According to r2SCAN, Zr2CuSi4 [Cmcm] (r2SCAN structure, axes c < a < b) has a ballistic-limit conductance per cross-sectional area, current crossing the (001) plane of 0.355 ×10¹⁵ S/m², a ballistic-limit conductance per cross-sectional area, current crossing the (100) plane of 0.401 ×10¹⁵ S/m², a ballistic-limit conductance per cross-sectional area, current crossing the (010) plane of 0.170 ×10¹⁵ S/m², a ballistic-limit conductance per cross-sectional area, current crossing the (110) plane of 0.400 ×10¹⁵ S/m², a ballistic-limit conductance per cross-sectional area, current crossing the (101) plane of 0.337 ×10¹⁵ S/m² and a ballistic-limit conductance per cross-sectional area, current crossing the (011) plane of 0.355 ×10¹⁵ S/m².
At the LAK level, Pt8In2As (platinum indium arsenide) [#123] (r2SCAN lattice parameters and atomic positions) shows a ballistic-limit conductance per cross-sectional area, current crossing the (001) plane of 0.310 ×10¹⁵ S/m², a ballistic-limit conductance per cross-sectional area, current crossing the (100) plane of 0.357 ×10¹⁵ S/m², a ballistic-limit conductance per cross-sectional area, current crossing the (110) plane of 0.367 ×10¹⁵ S/m², a ballistic-limit conductance per cross-sectional area, current crossing the (101) plane of 0.356 ×10¹⁵ S/m² and a ballistic-limit conductance per cross-sectional area, current crossing the (111) plane of 0.365 ×10¹⁵ S/m².
At the r²SCAN with spin–orbit coupling level, Pt9Cu3B5 (platinum copper boride) [#189] (r2SCAN lattice parameters and atomic positions) shows a ballistic-limit conductance per cross-sectional area, current crossing the (0001) plane of 0.487 ×10¹⁵ S/m², a ballistic-limit conductance per cross-sectional area, current crossing the (10-10) plane of 0.153 ×10¹⁵ S/m², a ballistic-limit conductance per cross-sectional area, current crossing the (11-20) plane of 0.149 ×10¹⁵ S/m² and a ballistic-limit conductance per cross-sectional area, current crossing the (10-11) plane of 0.458 ×10¹⁵ S/m².
At the r²SCAN with spin–orbit coupling level, NaTl-type LiAl (remark: not checked against measurements) shows a ballistic-limit conductance per cross-sectional area, current crossing the (001) plane of 0.177 ×10¹⁵ S/m², a ballistic-limit conductance per cross-sectional area, current crossing the (110) plane of 0.179 ×10¹⁵ S/m², a ballistic-limit conductance per cross-sectional area, current crossing the (111) plane of 0.175 ×10¹⁵ S/m² and an orientation-averaged ballistic conductance per unit area of 0.178 ×10¹⁵ S/m².
According to r²SCAN with spin–orbit coupling, LuOsB2 [Pnma] (r2SCAN structure, axes b < a < c) has a ballistic-limit conductance per cross-sectional area, current crossing the (001) plane of 0.164 ×10¹⁵ S/m², a ballistic-limit conductance per cross-sectional area, current crossing the (100) plane of 0.164 ×10¹⁵ S/m², a ballistic-limit conductance per cross-sectional area, current crossing the (010) plane of 0.165 ×10¹⁵ S/m², a ballistic-limit conductance per cross-sectional area, current crossing the (110) plane of 0.173 ×10¹⁵ S/m², a ballistic-limit conductance per cross-sectional area, current crossing the (101) plane of 0.165 ×10¹⁵ S/m² and a ballistic-limit conductance per cross-sectional area, current crossing the (011) plane of 0.166 ×10¹⁵ S/m².
According to HSE06, YNi2Al3 [P6/mmm] (r2SCAN structure) has a ballistic-limit conductance per cross-sectional area, current crossing the (0001) plane of 0.416 ×10¹⁵ S/m², a ballistic-limit conductance per cross-sectional area, current crossing the (10-10) plane of 0.367 ×10¹⁵ S/m², a ballistic-limit conductance per cross-sectional area, current crossing the (11-20) plane of 0.364 ×10¹⁵ S/m² and a ballistic-limit conductance per cross-sectional area, current crossing the (10-11) plane of 0.433 ×10¹⁵ S/m².
According to r2SCAN, antiperovskite La3AlN [#221] (r2SCAN lattice parameters and atomic positions) (remark: without dispersion, so weakly bound layers or chains may lie too far apart) has a ballistic-limit conductance per cross-sectional area, current crossing the (001) plane of 0.316 ×10¹⁵ S/m², a ballistic-limit conductance per cross-sectional area, current crossing the (110) plane of 0.332 ×10¹⁵ S/m² and a ballistic-limit conductance per cross-sectional area, current crossing the (111) plane of 0.342 ×10¹⁵ S/m².
At the PBEsol level, BaPd2P2 (barium palladium phosphide) [#123] (r2SCAN lattice parameters and atomic positions) shows a ballistic-limit conductance per cross-sectional area, current crossing the (001) plane of 0.258 ×10¹⁵ S/m², a ballistic-limit conductance per cross-sectional area, current crossing the (100) plane of 0.335 ×10¹⁵ S/m², a ballistic-limit conductance per cross-sectional area, current crossing the (110) plane of 0.404 ×10¹⁵ S/m², a ballistic-limit conductance per cross-sectional area, current crossing the (101) plane of 0.339 ×10¹⁵ S/m² and a ballistic-limit conductance per cross-sectional area, current crossing the (111) plane of 0.381 ×10¹⁵ S/m².
According to r2SCAN, the Lu-Cu-Sn compound LuCuSn [#194] (r2SCAN lattice parameters and atomic positions) has a ballistic-limit conductance per cross-sectional area, current crossing the (0001) plane of 0.223 ×10¹⁵ S/m², a ballistic-limit conductance per cross-sectional area, current crossing the (10-10) plane of 0.339 ×10¹⁵ S/m², a ballistic-limit conductance per cross-sectional area, current crossing the (11-20) plane of 0.348 ×10¹⁵ S/m² and a ballistic-limit conductance per cross-sectional area, current crossing the (10-11) plane of 0.334 ×10¹⁵ S/m².
According to PBEsol, the Zr-Be compound ZrBe2 [#191] (r2SCAN lattice parameters and atomic positions) (remark: the lattice has imaginary phonons at 295 K in one or more functionals) has a ballistic-limit conductance per cross-sectional area, current crossing the (0001) plane of 0.940 ×10¹⁵ S/m², a ballistic-limit conductance per cross-sectional area, current crossing the (10-10) plane of 0.624 ×10¹⁵ S/m², a ballistic-limit conductance per cross-sectional area, current crossing the (11-20) plane of 0.647 ×10¹⁵ S/m² and a ballistic-limit conductance per cross-sectional area, current crossing the (10-11) plane of 0.826 ×10¹⁵ S/m².
At the PBEsol level, LaOs2Si2 (lanthanum osmium silicide) [#139] (r2SCAN lattice parameters and atomic positions) shows a ballistic-limit conductance per cross-sectional area, current crossing the (001) plane of 0.656 ×10¹⁵ S/m², a ballistic-limit conductance per cross-sectional area, current crossing the (100) plane of 0.391 ×10¹⁵ S/m², a ballistic-limit conductance per cross-sectional area, current crossing the (110) plane of 0.401 ×10¹⁵ S/m², a ballistic-limit conductance per cross-sectional area, current crossing the (101) plane of 0.445 ×10¹⁵ S/m² and a ballistic-limit conductance per cross-sectional area, current crossing the (111) plane of 0.409 ×10¹⁵ S/m².
According to HSE06, ZrMoGe [Pnma] (r2SCAN structure, axes b < a < c) has a ballistic-limit conductance per cross-sectional area, current crossing the (001) plane of 0.319 ×10¹⁵ S/m², a ballistic-limit conductance per cross-sectional area, current crossing the (100) plane of 0.349 ×10¹⁵ S/m², a ballistic-limit conductance per cross-sectional area, current crossing the (010) plane of 0.252 ×10¹⁵ S/m², a ballistic-limit conductance per cross-sectional area, current crossing the (110) plane of 0.267 ×10¹⁵ S/m², a ballistic-limit conductance per cross-sectional area, current crossing the (101) plane of 0.330 ×10¹⁵ S/m² and a ballistic-limit conductance per cross-sectional area, current crossing the (011) plane of 0.258 ×10¹⁵ S/m².
At the r2SCAN level, Y2Pt [Pnma] (r2SCAN structure, axes b < a < c) shows a ballistic-limit conductance per cross-sectional area, current crossing the (111) plane of 0.386 ×10¹⁵ S/m².
At the r²SCAN with spin–orbit coupling level, the Zr-Au-In compound Zr2Au2In [#127] (r2SCAN lattice parameters and atomic positions) shows a ballistic-limit conductance per cross-sectional area, current crossing the (001) plane of 0.495 ×10¹⁵ S/m², a ballistic-limit conductance per cross-sectional area, current crossing the (100) plane of 0.269 ×10¹⁵ S/m², a ballistic-limit conductance per cross-sectional area, current crossing the (110) plane of 0.258 ×10¹⁵ S/m², a ballistic-limit conductance per cross-sectional area, current crossing the (101) plane of 0.474 ×10¹⁵ S/m² and a ballistic-limit conductance per cross-sectional area, current crossing the (111) plane of 0.453 ×10¹⁵ S/m².
At the r²SCAN with spin–orbit coupling level, YRh2Si2 (yttrium rhodium silicide) [#139] (r2SCAN lattice parameters and atomic positions) shows a ballistic-limit conductance per cross-sectional area, current crossing the (001) plane of 0.584 ×10¹⁵ S/m², a ballistic-limit conductance per cross-sectional area, current crossing the (100) plane of 0.421 ×10¹⁵ S/m², a ballistic-limit conductance per cross-sectional area, current crossing the (110) plane of 0.410 ×10¹⁵ S/m², a ballistic-limit conductance per cross-sectional area, current crossing the (101) plane of 0.445 ×10¹⁵ S/m² and a ballistic-limit conductance per cross-sectional area, current crossing the (111) plane of 0.433 ×10¹⁵ S/m².
At the r²SCAN with spin–orbit coupling level, YRu2Si2 (yttrium ruthenium silicide) [#139] (remark: not checked against measurements) shows a ballistic-limit conductance per cross-sectional area, current crossing the (001) plane of 0.666 ×10¹⁵ S/m², a ballistic-limit conductance per cross-sectional area, current crossing the (100) plane of 0.510 ×10¹⁵ S/m², a ballistic-limit conductance per cross-sectional area, current crossing the (110) plane of 0.486 ×10¹⁵ S/m², a ballistic-limit conductance per cross-sectional area, current crossing the (101) plane of 0.541 ×10¹⁵ S/m², a ballistic-limit conductance per cross-sectional area, current crossing the (111) plane of 0.491 ×10¹⁵ S/m² and an orientation-averaged ballistic conductance per unit area of 0.559 ×10¹⁵ S/m².
According to r²SCAN with spin–orbit coupling, NiAs-type RhBi (r2SCAN lattice parameters and atomic positions) (remark: the lattice has imaginary phonons at 295 K in one or more functionals) has a ballistic-limit conductance per cross-sectional area, current crossing the (0001) plane of 0.684 ×10¹⁵ S/m², a ballistic-limit conductance per cross-sectional area, current crossing the (10-10) plane of 0.804 ×10¹⁵ S/m², a ballistic-limit conductance per cross-sectional area, current crossing the (11-20) plane of 0.794 ×10¹⁵ S/m² and a ballistic-limit conductance per cross-sectional area, current crossing the (10-11) plane of 0.757 ×10¹⁵ S/m².
According to PBEsol, the Hf-Ni compound Hf2Ni [#140] (r2SCAN lattice parameters and atomic positions) has a ballistic-limit conductance per cross-sectional area, current crossing the (001) plane of 0.367 ×10¹⁵ S/m², a ballistic-limit conductance per cross-sectional area, current crossing the (100) plane of 0.327 ×10¹⁵ S/m², a ballistic-limit conductance per cross-sectional area, current crossing the (110) plane of 0.313 ×10¹⁵ S/m², a ballistic-limit conductance per cross-sectional area, current crossing the (101) plane of 0.357 ×10¹⁵ S/m² and a ballistic-limit conductance per cross-sectional area, current crossing the (111) plane of 0.346 ×10¹⁵ S/m².
According to PBEsol, Pd3Bi2S2 (palladium bismuth sulfide) [#199] (r2SCAN lattice parameters and atomic positions) has a ballistic-limit conductance per cross-sectional area, current crossing the (001) plane of 0.250 ×10¹⁵ S/m², a ballistic-limit conductance per cross-sectional area, current crossing the (110) plane of 0.252 ×10¹⁵ S/m² and a ballistic-limit conductance per cross-sectional area, current crossing the (111) plane of 0.258 ×10¹⁵ S/m².
At the r2SCAN level, the La-Rh-In compound LaRhIn [#189] (r2SCAN lattice parameters and atomic positions) shows a ballistic-limit conductance per cross-sectional area, current crossing the (0001) plane of 0.506 ×10¹⁵ S/m², a ballistic-limit conductance per cross-sectional area, current crossing the (10-10) plane of 0.348 ×10¹⁵ S/m², a ballistic-limit conductance per cross-sectional area, current crossing the (11-20) plane of 0.353 ×10¹⁵ S/m² and a ballistic-limit conductance per cross-sectional area, current crossing the (10-11) plane of 0.495 ×10¹⁵ S/m².
At the r2SCAN level, SrNiGe2 (strontium nickel germanide) [#63] (relaxed using the r2SCAN functional, c the shortest axis and b the longest) shows a ballistic-limit conductance per cross-sectional area, current crossing the (001) plane of 0.679 ×10¹⁵ S/m², a ballistic-limit conductance per cross-sectional area, current crossing the (100) plane of 0.549 ×10¹⁵ S/m², a ballistic-limit conductance per cross-sectional area, current crossing the (010) plane of 0.373 ×10¹⁵ S/m², a ballistic-limit conductance per cross-sectional area, current crossing the (110) plane of 0.545 ×10¹⁵ S/m², a ballistic-limit conductance per cross-sectional area, current crossing the (101) plane of 0.609 ×10¹⁵ S/m² and a ballistic-limit conductance per cross-sectional area, current crossing the (011) plane of 0.667 ×10¹⁵ S/m².
According to r2SCAN, NbNiB2 [Pnma] (r2SCAN structure, axes b < a < c) has a ballistic-limit conductance per cross-sectional area, current crossing the (111) plane of 0.347 ×10¹⁵ S/m².
According to HSE06, the Ca-Tl compound CaTl3 [#221] (r2SCAN lattice parameters and atomic positions) has a ballistic-limit conductance per cross-sectional area, current crossing the (001) plane of 0.716 ×10¹⁵ S/m², a ballistic-limit conductance per cross-sectional area, current crossing the (110) plane of 0.753 ×10¹⁵ S/m² and a ballistic-limit conductance per cross-sectional area, current crossing the (111) plane of 0.751 ×10¹⁵ S/m².
According to PBEsol, LaIn3 [Pm-3m] (r2SCAN structure) has a ballistic-limit conductance per cross-sectional area, current crossing the (001) plane of 0.600 ×10¹⁵ S/m², a ballistic-limit conductance per cross-sectional area, current crossing the (110) plane of 0.603 ×10¹⁵ S/m² and a ballistic-limit conductance per cross-sectional area, current crossing the (111) plane of 0.591 ×10¹⁵ S/m².
At the LAK level, YRu2Ge2 (yttrium ruthenium germanide) [#139] (r2SCAN lattice parameters and atomic positions) shows a ballistic-limit conductance per cross-sectional area, current crossing the (001) plane of 0.623 ×10¹⁵ S/m², a ballistic-limit conductance per cross-sectional area, current crossing the (100) plane of 0.449 ×10¹⁵ S/m², a ballistic-limit conductance per cross-sectional area, current crossing the (110) plane of 0.435 ×10¹⁵ S/m², a ballistic-limit conductance per cross-sectional area, current crossing the (101) plane of 0.486 ×10¹⁵ S/m² and a ballistic-limit conductance per cross-sectional area, current crossing the (111) plane of 0.441 ×10¹⁵ S/m².
At the r²SCAN with spin–orbit coupling level, L12 Pt3Ag [#221] (remark: not checked against measurements) shows a ballistic-limit conductance per cross-sectional area, current crossing the (001) plane of 0.985 ×10¹⁵ S/m², a ballistic-limit conductance per cross-sectional area, current crossing the (110) plane of 0.986 ×10¹⁵ S/m², a ballistic-limit conductance per cross-sectional area, current crossing the (111) plane of 0.970 ×10¹⁵ S/m² and an orientation-averaged ballistic conductance per unit area of 0.991 ×10¹⁵ S/m².
According to HSE06, C49 HfSi2 (remark: not checked against measurements) has a ballistic-limit conductance per cross-sectional area, current crossing the (111) plane of 0.376 ×10¹⁵ S/m² and an orientation-averaged ballistic conductance per unit area of 0.336 ×10¹⁵ S/m².
At the r2SCAN level, InTaS2 [P63/mmc] (r2SCAN structure) (remark: without dispersion, so weakly bound layers or chains may lie too far apart) shows a ballistic-limit conductance per cross-sectional area, current crossing the (0001) plane of 0.215 ×10¹⁵ S/m², a ballistic-limit conductance per cross-sectional area, current crossing the (10-10) plane of 0.375 ×10¹⁵ S/m², a ballistic-limit conductance per cross-sectional area, current crossing the (11-20) plane of 0.370 ×10¹⁵ S/m² and a ballistic-limit conductance per cross-sectional area, current crossing the (10-11) plane of 0.379 ×10¹⁵ S/m².
At the PBEsol level, the Sr-Ir-In compound SrIrIn4 [#51] (r2SCAN-optimized geometry with lattice parameters b < c < a) shows a ballistic-limit conductance per cross-sectional area, current crossing the (001) plane of 0.207 ×10¹⁵ S/m², a ballistic-limit conductance per cross-sectional area, current crossing the (100) plane of 0.227 ×10¹⁵ S/m², a ballistic-limit conductance per cross-sectional area, current crossing the (010) plane of 0.297 ×10¹⁵ S/m², a ballistic-limit conductance per cross-sectional area, current crossing the (110) plane of 0.298 ×10¹⁵ S/m², a ballistic-limit conductance per cross-sectional area, current crossing the (101) plane of 0.226 ×10¹⁵ S/m² and a ballistic-limit conductance per cross-sectional area, current crossing the (011) plane of 0.288 ×10¹⁵ S/m².
At the r2SCAN level, Ti2CS [#194] (r2SCAN lattice parameters and atomic positions) shows a ballistic-limit conductance per cross-sectional area, current crossing the (0001) plane of 0.215 ×10¹⁵ S/m², a ballistic-limit conductance per cross-sectional area, current crossing the (10-10) plane of 0.272 ×10¹⁵ S/m², a ballistic-limit conductance per cross-sectional area, current crossing the (11-20) plane of 0.275 ×10¹⁵ S/m² and a ballistic-limit conductance per cross-sectional area, current crossing the (10-11) plane of 0.272 ×10¹⁵ S/m².
At the r2SCAN level, the K-Hg compound K3Hg11 [#71] (r2SCAN-relaxed structure, a < b < c) shows a ballistic-limit conductance per cross-sectional area, current crossing the (001) plane of 0.241 ×10¹⁵ S/m², a ballistic-limit conductance per cross-sectional area, current crossing the (100) plane of 0.268 ×10¹⁵ S/m², a ballistic-limit conductance per cross-sectional area, current crossing the (010) plane of 0.231 ×10¹⁵ S/m², a ballistic-limit conductance per cross-sectional area, current crossing the (110) plane of 0.263 ×10¹⁵ S/m², a ballistic-limit conductance per cross-sectional area, current crossing the (101) plane of 0.272 ×10¹⁵ S/m² and a ballistic-limit conductance per cross-sectional area, current crossing the (011) plane of 0.242 ×10¹⁵ S/m².
At the r²SCAN with spin–orbit coupling level, PdGa5 [I4/mcm] (r2SCAN structure) shows a ballistic-limit conductance per cross-sectional area, current crossing the (001) plane of 0.548 ×10¹⁵ S/m², a ballistic-limit conductance per cross-sectional area, current crossing the (100) plane of 0.285 ×10¹⁵ S/m², a ballistic-limit conductance per cross-sectional area, current crossing the (110) plane of 0.277 ×10¹⁵ S/m², a ballistic-limit conductance per cross-sectional area, current crossing the (101) plane of 0.398 ×10¹⁵ S/m² and a ballistic-limit conductance per cross-sectional area, current crossing the (111) plane of 0.364 ×10¹⁵ S/m².